Simulation summary

Au(110)/MgAl2O4(110) interface by r2SCAN+rVV10 (remark: this method failed a lab check: work of separation) => work of separation W_sep 0.813 J/m²
Si/Si1−xGex (x = 0.375) heterostructure, strained to Si (110) by HSE06+SOC => conduction band discontinuity ΔEc (positive if higher in Si0.625Ge0.375) 0.0806 eV, valence band discontinuity ΔEv (positive if higher in Si) -0.408 eV, calculated Eg(Si) 1.12 eV, calculated Eg(Si0.625Ge0.375) 0.795 eV
WSi (P213) by r2SCAN => K0 249 GPa
monolayer HfNI stacked on monolayer MoxW1−xS2 (x = 0.75) by HSE06 with r2SCAN's spin-orbit shift => calculated Eg(Mo0.75W0.25S2) 2.06 eV, calculated Eg(HfNI) 1.37 eV